Simulation summary

Crystal  Symmetry  Method  Result
Cs10O3I4  I4/mmm  r2SCAN+rVV10  atomic volume 41.5 Å^3/atom
BaNb(BO<sub>3</sub>)<sub>2</sub>  R-3, no. 148  DFT-r2SCAN  first-neighbor distance r(B–O) 1.37 Å; first-neighbor distance r(Nb–O) 2.04 Å; first-neighbor distance r(Ba–O) 2.84 Å
pyrite-type platinum dioxide  -  r2SCAN shifted to the HSE06 gap  RI (long-wavelength limit) 3.26; clamped-ion dielectric permittivity ε(∞) 10.6; refractive index at 589 nm 3.19; direct absorption onset at α = 1 μm⁻¹ 1.59 eV; computed absorption onset relative to the band gap 0.35 eV; direct absorption onset at α = 10 μm⁻¹ 1.61 eV
Sc<sub>6</sub>RhIn<sub>5</sub>  Cmmm, no. 65  DFT-r2SCAN  ρλ along the worst axis 45.2 ×10⁻¹⁶ Ω m²
NbRuRhPt  Pmmm, no. 47  DFT-r2SCAN  Re ε<sub>r</sub> at 633 nm wavelength 5.3; Im(ε) at 633 nm 53
Zr<sub>2</sub>CSb  R-3m, no. 166  DFT-r2SCAN  intensity reflection coefficient at 450 nm 38 %; intensity reflection coefficient at 550 nm 55 %; intensity reflection coefficient at 633 nm 52 %; intensity reflection coefficient at 650 nm 52 %
PaCo<sub>2</sub>Ir  P4/mmm, no. 123  DFT-r2SCAN  Re ε<sub>r</sub> at 633 nm wavelength 19; Im(ε) at 633 nm 21
ordered Ba<sub>0.5</sub>Sr<sub>0.5</sub>Ga  P4/mmm, no. 123  DFT-r2SCAN  intensity reflection coefficient at 450 nm 60 %; intensity reflection coefficient at 550 nm 59 %; intensity reflection coefficient at 633 nm 58 %; intensity reflection coefficient at 650 nm 58 %
SrPt<sub>5</sub>Ge<sub>3</sub>  Cmcm, no. 63  DFT-r2SCAN  ρλ along the worst axis 38.8 ×10⁻¹⁶ Ω m²
Ba<sub>6</sub>GaSi<sub>2</sub>  Immm, no. 71  DFT-r2SCAN  Si–Si nearest-neighbor distance 2.45 Å; first-neighbor distance r(Ba–Si) 3.27 Å; first-neighbor distance r(Ba–Ga) 3.53 Å
Y6Ru2Al  Immm  DFT-r2SCAN  intensity reflection coefficient at 450 nm 58 %; intensity reflection coefficient at 550 nm 56 %; intensity reflection coefficient at 633 nm 56 %; intensity reflection coefficient at 650 nm 57 %
V<sub>3</sub>O<sub>4</sub>F<sub>2</sub>  P-1, no. 2  r2SCAN+U  atomic volume 10.7 Å^3/atom
BaMg<sub>2</sub>N<sub>2</sub>  P-3m1, no. 164  DFT-r2SCAN  n-type DOS effective mass 1.4 m₀; effective density of states for electrons at room temperature 4.2e+19 cm⁻³; energy separation to the next conduction band 3.43 eV; effective mass of holes 1.0 m₀; m<sub>dh</sub>* 1.5 m₀; 300 K effective density of valence-band states N<sub>V</sub> 4.7e+19 cm⁻³
Ba<sub>3</sub>Pt<sub>2</sub>Sn<sub>4</sub>  C2/m, no. 12  DFT-r2SCAN  atomic volume 32.2 Å^3/atom
C<sub>12</sub>H<sub>8</sub>CdCl<sub>2</sub>N<sub>2</sub>  C2/c, no. 15  r2SCAN+rVV10  C 2p orbital occupancy per atom 2.8; carbon 2p band centre (filled states only, valence band top at zero) -4.82 eV; Cl 3p orbital occupancy per atom 5.7; chlorine 3p band centre (filled states only, valence band top at zero) -1.21 eV
copper ferrite (CuFe<sub>2</sub>O<sub>4</sub>)  P4<sub>1</sub>22, no. 91  r2SCAN + spin-orbit coupling  Cu orbital moment for magnetization along the c axis 0.079 μ_B; orbital moment per Cu atom (M ∥ a) 0.028 μ_B
Zn<sub>2</sub>Al<sub>5</sub>  C2/c, no. 15  DFT-r2SCAN  absorption cross section per unit volume of a small sphere in water from 400 to 700 nm 2.9 μm²/μm³; absorption cross section per unit volume of a small sphere in water from 700 to 1350 nm 1.2 μm²/μm³
BaCaF2  R-3m  DFT-r2SCAN  computed bandgap energy 0.00 eV
RbSmO2  R-3m  DFT-r2SCAN  electric field gradient V<sub>zz</sub> at Rb -10.8 ×10²¹ V/m²; (V<sub>xx</sub> − V<sub>yy</sub>)/V<sub>zz</sub> at the Rb site 0.00; absolute value of eQV_zz/h at the rubidium nucleus 35.0 MHz; frequency of the uppermost Rb NQR line 17.5 MHz; electric field gradient V<sub>zz</sub> at O 0.44 ×10²¹ V/m²; (V<sub>xx</sub> − V<sub>yy</sub>)/V<sub>zz</sub> at the O site 0.00
Sc<sub>2</sub>NiPd  Fm-3m, no. 225  DFT-r2SCAN  Sc 3d partial density of states at the Fermi level per eV per Sc atom 0.58; Ni 3d partial density of states at the Fermi level per eV per Ni atom 0.47; Pd 4d partial density of states at the Fermi level per eV per Pd atom 0.18
NiSe3O9  Cc  r2SCAN+U  ΔE to next VB (same spin) 0.05 eV
CmSCl  P2<sub>1</sub>/c, no. 14  r2SCAN+rVV10  computed minimum vertical gap between the valence and conduction bands 2.78 eV
Y<sub>3</sub>ZnAl<sub>3</sub>Sn<sub>2</sub>  P-62m, no. 189  DFT-r2SCAN  Sn 5s orbital occupancy per atom 1.2; DOS-weighted average of E − E<sub>F</sub> over occupied Sn 5s states -8.03 eV; Sn 5p orbital occupancy per atom 3.0; DOS-weighted average of E − E<sub>F</sub> over occupied Sn 5p states -2.82 eV
Ba<sub>3</sub>Hf<sub>2</sub>Se<sub>7</sub>  I4/mmm, no. 139  r2SCAN+rVV10  C<sub>11</sub> 121 GPa; C<sub>12</sub> 27.4 GPa; C<sub>13</sub> 31.4 GPa; C<sub>33</sub> 106 GPa; C<sub>44</sub> 20.7 GPa; C<sub>66</sub> 26.7 GPa
Mg<sub>4</sub>NiPt<sub>3</sub>  I4/mmm, no. 139  DFT-r2SCAN  computed E<sub>g</sub>^SOC 0.00 eV
KVHBP<sub>2</sub>O<sub>9</sub>  P-1, no. 2  r2SCAN+U  m<sub>e</sub>* 7.70 m₀
CsNaS  P4/nmm, no. 129  r2SCAN+rVV10  hydrostatic pressure coefficient of the energy gap -52.1 meV/GPa; computed band gap volume deformation potential 1.29 eV; computed hydrostatic deformation potential of the lowest direct gap (dE/d ln V) 1.11 eV; bulk modulus of elasticity 24.7 GPa
Ba<sub>3</sub>Ge<sub>6</sub>O<sub>12</sub>N<sub>2</sub>  P-3, no. 147  DFT-r2SCAN  bulk elastic modulus 66 GPa
Na<sub>2</sub>Fe<sub>2</sub>NpO<sub>6</sub>  Cm, no. 8  r2SCAN+U shifted to the HSE06 gap  RI (long-wavelength limit) 2.13; clamped-ion dielectric permittivity ε(∞) 4.53; refractive index at 589 nm 2.57; static electronic birefringence 0.337; birefringence (λ = 589 nm) 0.912; direct absorption onset at α = 1 μm⁻¹ 2.06 eV
YSeF  P4/nmm  DFT-r2SCAN  hole effective mass m<sub>h</sub>* in the (001) plane 0.41 m₀; m<sub>h</sub>* (∥ c) 8.3 m₀
Ti<sub>3</sub>Sn<sub>2</sub>V(PO<sub>4</sub>)<sub>6</sub>  R3, no. 146  r2SCAN+U  average Bader volume of Ti 7.2 Å3; average Bader volume of Sn 24.6 Å3; average Bader volume of V 8.4 Å3; average Bader volume of P 2.8 Å3; average Bader volume of O 15.8 Å3
CaBO2(OH)  P21  r2SCAN shifted to the HSE06 gap  direct absorption onset at α = 1 μm⁻¹ 7.18 eV; computed absorption onset relative to the band gap 0.78 eV; direct absorption onset at α = 10 μm⁻¹ 8.45 eV; direct-transition absorption coefficient α(589 nm) 0.00 per μm; ideal solar cell efficiency for a 0.5 μm thick absorber with direct absorption only 0.0 %